Simulation summary

MgV13O18 (space group P1, no. 1), gap: own, wavelength: 227, thickness: 500 by r²SCAN+U => computed height of the onset of absorption above the band gap 0.02 eV, computed Kane energy of the transition across the least direct gap 0.02 eV, refractive index at 227 nm 2.22, birefringence at 227 nm 0.091